optB88-vdW gives the (010) surface of Ti3MoN2 (Imm2) (6.2 Å film) (remark: doubtful: it includes the strain energy of another functional's geometry) a surface energy of 2.1 J/m².
LDA predicts that rhombohedral ZnCdTiSnO₆ (R3) has a volume of 11 Å³ per atom.
PBEsol predicts that the (110) facet of cubic Ru₂FePb (Fm-3m) (thickness t = 4.4 Å) has a net magnetic moment of 0.6 μB per atom.
SevenNet-0 (machine-learned potential) predicts that cubic Mg₃Cd (Pm-3m) has a volume of 22 Å³ per atom.